First-principles data

transition-state theory on HSE06-D3(BJ)//r2SCAN+rVV10 run on amorphous SiO2 with 4.1 OH per nm², reaction O-H* + Hf(NMe2)4 → O-Hf(NMe2)3* + HNMe2 (Hf(NMe2)4 = tetrakis(dimethylamido)hafnium) at a full inhibitor layer of 2,2,6,6-tetramethyl-3,5-heptanedione (enol) (bound by Hthd + OH* → C11H19O2* + H2O; 1.4 per nm²), less one molecule per cell,, 1.45 nm² cell, gas at 10 Pa (remark: not checked against measurements; one patch of a glass that a learned potential made; other bonds change too; the slab has a lower form; with estimated vibrations) finished: activation energy from the local Arrhenius slope for gaseous product desorption at 250 °C = 1.71 eV, log10 of the first-order rate constant for desorption of the gaseous product in s⁻¹ at 250 °C = 0.3